Computed values

We ran r²SCAN+rVV10 on BF3 adsorbate on the clean (110) surface of tungsten (molecularly adsorbed at 0.88 per nm²) and found that its energy cost of deforming the surface to its adsorbed geometry is 0.08 eV, its deformation energy of the adsorbate is 1.77 eV, its E_int between the deformed adsorbate and surface is -2.77 eV, its non-local van der Waals contribution to the adsorption energy is -0.30 eV, its adsorption-induced change in zero-point energy is -0.02 eV and its highest harmonic wavenumber of the adsorbate is 1046 cm^-1. When SiH3 adsorbed on TiN(111) terminated by a NH monolayer that continues the N sublattice (molecularly adsorbed at 1.08 per nm²) is calculated with r²SCAN+rVV10 (remark: an idealized termination), the energy cost of deforming the surface to its adsorbed geometry is 1.51 eV, the deformation energy of the adsorbate is 0.05 eV, the E_int between the deformed adsorbate and surface is -3.37 eV, the non-local van der Waals contribution to the adsorption energy is -0.22 eV, the adsorption-induced change in zero-point energy is 0.15 eV and the highest harmonic wavenumber of the adsorbate is 2200 cm^-1. We ran r²SCAN+rVV10 on EtSH adsorbed on bare Ge(100), with buckled dimers (p(2×2)) (molecularly adsorbed at 0.78 per nm²) and found that its energy cost of deforming the surface to its adsorbed geometry is 0.10 eV, its deformation energy of the adsorbate is 0.01 eV, its E_int between the deformed adsorbate and surface is -1.30 eV and its non-local van der Waals contribution to the adsorption energy is -0.28 eV. When SiHMe3 adsorbed on bare Cu(111) (coverage 1.14 per nm², intact) is calculated with r²SCAN+rVV10, the energy cost of deforming the surface to its adsorbed geometry is 0.02 eV, the deformation energy of the adsorbate is 0.07 eV, the E_int between the deformed adsorbate and surface is -0.77 eV and the non-local van der Waals contribution to the adsorption energy is -0.38 eV.